Compound  Space group  Method  Result
orthorhombic lanthanum iridium boride (LaIr₂B₂)  No. 70  DFT-r2SCAN  magnetic moment 0.00 μB/atom
trigonal sodium barium lanthanum chloride (NaBaLaCl₆)  No. 143  r²SCAN+rVV10  formation energy -2.77 eV/atom
cubic cesium palladium hydride (CsPd₂H)  No. 227  DFT-r2SCAN  volume 18.8 Å³/atom
cubic hafnium sulfide (HfS₂)  No. 227  DFT-r2SCAN  Fröhlich coupling α of the electrons 1.26; binding of the electrons' large polaron 43.3 meV; Fröhlich coupling α of the holes 1.92; binding of the holes' large polaron 66.5 meV; mean energy of the longitudinal polar phonons 34 meV; electronic permittivity behind the polarons 7.41